Calculated properties

crystal  space group  system  functional  result  measured
NaMnAlAs$_{2}$  Pmm2, no. 25  -  DFT-r2SCAN  volumetric mass density 3.53 g/cc; atomisation energy per atom 3.28 eV atom⁻¹  -
Mo$_{2}$CoP$_{2}$  Pnma, no. 62  -  DFT-r2SCAN  volumetric mass density 7.78 g/cc; formation energy ΔE$_{cp}$ relative to the most competing phases 188 meV per atom; atomisation energy per atom 4.98 eV atom⁻¹; D(E$_{F}$) 0.52 per eV per atom  -
La2Au2InBi  Pmc21  -  DFT-PBE  volumetric mass density 9.96 g/cc; formation energy ΔE$_{cp}$ relative to the most competing phases 27 meV per atom; atomisation energy per atom 4.04 eV atom⁻¹; D(E$_{F}$) 0.123 per eV per atom  -
Sr$_{4}$Be$_{3}$Si$_{5}$  P-6m2, no. 187  non-spin-polarized  DFT-r2SCAN  volumetric mass density 3.29 g/cc; atomisation energy per atom 3.90 eV atom⁻¹; D(E$_{F}$) 0.275 per eV per atom  SrBe0.75Si1.25 (alloy, AlB2 type, P6/mmm): density = 3.27 g/cm³ (X-ray diffraction)